DFT results

| formula | case | method | remark | activation barrier from the adsorbed reactant [eV] |
|---|---|---|---|---|
| decomposition of surface-bound CHCHCCH2O to surface-bound CCHCCH2O and hydrogen adatom on Ru(10-11) | - | RPBE//rev-vdW-DF2 | - | 0.76 |
| elementary step SiH3OC(CH3)(CHC(CH3)(O))(ads) → acac(ads) + SiH3(ads) on the Mo(321) surface | acac: acetylacetonate | RPBE//rev-vdW-DF2 | a lower, chelated state may have been missed; it probably has a faster way to split | 0.45 |